| Compound | Space group | Functional | Atomic volume [Å3/atom] |
|---|---|---|---|
| Mn3 O8 Zn3 | C2/m, monoclinic | r2SCAN+U | 10.6 |
| Au2 Ga4 Sr3 | C2/m, monoclinic | DFT (r2SCAN) | 25.4 |
| Mg1 Pd1 Sc2 | P4/mmm, tetragonal | DFT (r2SCAN) | 19.8 |
| Fe1 O4 Os1 | I41md, tetragonal | r2SCAN+U | 10.7 |
| Ir1 Mo3 V4 | P4/mmm, tetragonal | DFT (r2SCAN) | 14.1 |
| Br2 Cl2 Cs2 Sr1 | I4/mmm, tetragonal | r2SCAN+rVV10 | 40.2 |
| Ga3 N3 Sc2 Zr4 | C2/c, monoclinic | DFT (r2SCAN) | 16.0 |
| Br6 Pd1 Pt2 | C2/c, monoclinic | r2SCAN+rVV10 | 27.1 |
| Na2 Se6 U1 Zr2 | C2/m, monoclinic | r2SCAN+rVV10 | 25.4 |
| F6 Fr2 Rb1 Zn1 | Fm-3m, cubic | DFT (r2SCAN) | 19.8 |
| Ca4 Ge1 N4 | P-1, triclinic | DFT (r2SCAN) | 15.2 |
| InHf5S8 | C2/m | DFT (r2SCAN) | 21.4 |
| Ni8 Pt1 V2 | C2/m, monoclinic | DFT (r2SCAN) | 11.3 |
| O9 Rh2 Sr4 Ti1 | P321, trigonal | DFT (r2SCAN) | 13.4 |
| Bi2 Pb5 Po2 S6 | P-3m1, trigonal | r2SCAN+rVV10 | 28.4 |
| B6 Rh1 Sc2 | Pbam, orthorhombic | DFT (r2SCAN) | 9.5 |